Formula  Case  Method  Remark  Al 2p3/2 binding energy (referenced to the vacuum level of the adsorbate-free surface, calibrated to one measured line) [eV]
hydroxyl-terminated hexagonal La2O3(0001) with a surface OH density of 10.0 nm⁻²  Al atom (in C2H6Al; bonded to 2 C, and to 2 O of the surface) of the adsorbed product of the step O-H* + AlMe3 → O-AlMe2* + CH4, at a coverage of 0.83/nm²  PBEsol ΔSCF on r²SCAN+rVV10 geometries  its lab check passed, but had no case like this; one of several forms of this termination; the surface is metastable, as it has a lower form; its calibration, in a metal, may not carry over; the product may have lower forms; a little less sure, as it converged slowly  76.14